At the PBEsol level, 4BS (Pb5SO8) (+1% biaxial strain in the (001) plane) shows a frequency of the lowest Γ-point optical mode (negative values denote imaginary frequencies) of 24.63 cm-1.
According to PET-OMat-S (machine-learned potential), CdUSr2O6 (Fm-3m) has a frequency of the lowest Γ-point optical mode (negative values denote imaginary frequencies) of -196.8 cm-1.
According to PET-OMat-S (machine-learned potential), Al4NiPt2 (R-3m) has a frequency of the lowest Γ-point optical mode (negative values denote imaginary frequencies) of 76.83 cm-1.
According to PET-OMat-S (machine-learned potential), MoCo5 (Cmmm) has a frequency of the lowest Γ-point optical mode (negative values denote imaginary frequencies) of 157.9 cm-1.
At the PET-OMAD-S (machine-learned potential) level, PbHg4S5 (P3m1) shows a frequency of the lowest Γ-point optical mode (negative values denote imaginary frequencies) of -25.90 cm-1.
At the SevenNet-l3i5+D3(BJ) (machine-learned potential) level, ZrAl2BaO6 (R-3) shows a frequency of the lowest Γ-point optical mode (negative values denote imaginary frequencies) of 72.27 cm-1.
According to SevenNet-l3i5 (machine-learned potential), NiCo3Zr2Si4 (C222) has a frequency of the lowest Γ-point optical mode (negative values denote imaginary frequencies) of 95.37 cm-1.
According to PET-OMat-S (machine-learned potential), AlIn2SbAs2 (Imm2) has a frequency of the lowest Γ-point optical mode (negative values denote imaginary frequencies) of 47.26 cm-1.
At the PBEsol level, Ir2Sc4Li (R-3m) shows a frequency of the lowest Γ-point optical mode (negative values denote imaginary frequencies) of 79.01 cm-1.
At the SevenNet-l3i5+D3(BJ) (machine-learned potential) level, BaLi2GeSSe3 (P1) shows a frequency of the lowest Γ-point optical mode (negative values denote imaginary frequencies) of 55.42 cm-1.
According to r²SCAN, Ni2LaMgP2 (P-3m1) has a frequency of the lowest Γ-point optical mode (negative values denote imaginary frequencies) of 110.5 cm-1.
According to PBEsol, AlTaNb2 (P4/mmm) has a frequency of the lowest Γ-point optical mode (negative values denote imaginary frequencies) of 144.9 cm-1.
At the PET-OMat-S (machine-learned potential) level, Ti4CoGa3 (P4/mmm) shows a frequency of the lowest Γ-point optical mode (negative values denote imaginary frequencies) of 69.02 cm-1.
According to SevenNet-l3i5 (machine-learned potential), FeInF6 (R-3m) (remark: not the ground state) has a frequency of the lowest Γ-point optical mode (negative values denote imaginary frequencies) of -104.9 cm-1.
According to PBEsol, Rb2Sn2SbBi (P3m1) has a frequency of the lowest Γ-point optical mode (negative values denote imaginary frequencies) of 30.17 cm-1.
According to PBEsol, CoMn4Nb (F-43m) has a frequency of the lowest Γ-point optical mode (negative values denote imaginary frequencies) of 143.5 cm-1.
At the PBEsol level, BeRbSb (P6_3/mmc) shows a frequency of the lowest Γ-point optical mode (negative values denote imaginary frequencies) of 44.24 cm-1.
According to PET-OMat-S (machine-learned potential), TaNa3SeTe3 (R3m) has a frequency of the lowest Γ-point optical mode (negative values denote imaginary frequencies) of 43.66 cm-1.
At the PET-MAD-S 1.6 (machine-learned potential) level, Pb3SSe2 (P-3m1) (+1.5% biaxial strain in the (0001) plane) shows a frequency of the lowest Γ-point optical mode (negative values denote imaginary frequencies) of 35.34 cm-1.
According to PET-MAD-S 1.6 (machine-learned potential), Zn4Hg2SSe5 (Cm) has a frequency of the lowest Γ-point optical mode (negative values denote imaginary frequencies) of 21.56 cm-1.
At the PBEsol level, AuCdF5 (P-1) shows a frequency of the lowest Γ-point optical mode (negative values denote imaginary frequencies) of 56.20 cm-1, a one-third of the trace of the high-frequency dielectric tensor of 2.777 and a mean long-wavelength refractive index of 1.667.
According to MACE-MPA-0 (machine-learned potential), cadmium metaborate (Cccm) has a frequency of the lowest Γ-point optical mode (negative values denote imaginary frequencies) of 47.74 cm-1.
At the EAM (force field) level, Ag2PdAu9 (C2/m) shows a frequency of the lowest Γ-point optical mode (negative values denote imaginary frequencies) of 47.36 cm-1.
At the PET-OMat-S (machine-learned potential) level, AuCa2P (R3m) shows a frequency of the lowest Γ-point optical mode (negative values denote imaginary frequencies) of 62.40 cm-1.
At the SOGGA level, Sr2CaPBi (P4/mmm) shows a frequency of the lowest Γ-point optical mode (negative values denote imaginary frequencies) of -26.42 cm-1.
According to SevenNet-0 (machine-learned potential), NbNaCs2OF5 (I4mm) has a frequency of the lowest Γ-point optical mode (negative values denote imaginary frequencies) of 64.44 cm-1.
According to PET-OMat-S (machine-learned potential), NiPtSi (P4/nmm) has a frequency of the lowest Γ-point optical mode (negative values denote imaginary frequencies) of 95.11 cm-1.
According to PBEsol, CdLi2Si (F-43m) has a frequency of the lowest Γ-point optical mode (negative values denote imaginary frequencies) of 203.1 cm-1.
According to SevenNet-0 (machine-learned potential), ordered Ba0.5Sr0.5SnBr6 (R-3m) (remark: doubtful: it relaxed to a cell whose proportions differ from the given one's by over 8%) has a frequency of the lowest Γ-point optical mode (negative values denote imaginary frequencies) of 10.47 cm-1.
According to PET-OMAD-S (machine-learned potential), Cu6SnWSe8 (F-43m) has a frequency of the lowest Γ-point optical mode (negative values denote imaginary frequencies) of 42.21 cm-1.
At the SevenNet-0 (machine-learned potential) level, CuCaCl6 (R-3) shows a frequency of the lowest Γ-point optical mode (negative values denote imaginary frequencies) of 56.17 cm-1.
At the HSE06 level, InPd6V (P4/mmm) (remark: doubtful: the run may have ended in a false, metastable or unconverged electronic or spin state) shows a frequency of the lowest Γ-point optical mode (negative values denote imaginary frequencies) of -262.0 cm-1.